DFT (r2SCAN) predicts that a free-standing 0.44 nm thick (111) film of cubic Rh in No. 225 (2-layer slab at 300 K, current in the [1-21] direction) (remark: not checked against measurements; the relaxation wasn't fully converged; magnetic here, unlike the bulk, perhaps spuriously; its moments are unsure; another spin state competes) has a ballistic conductance divided by width (Gb/W) of 11.0 G₀/nm, a ballistic electrical conductance divided by cross-section area of 1.94 ×10¹⁵ S/m², a specific ballistic conductance (G/A) divided by its bulk value of 0.841, a σ/σ_bulk (same constant τ) of 0.671 and a majority-spin fraction of the ballistic conductance of 48 %.

DFT (r2SCAN) gives the Σ59 (553)[1-10] symmetric tilt grain boundary in diamond-cubic Si (remark: from thin grains and few k-points, so it can be tenths of an eV off; the cell has a built-in field; may depend on the cell's size) a calculated band gap of 0.81 eV.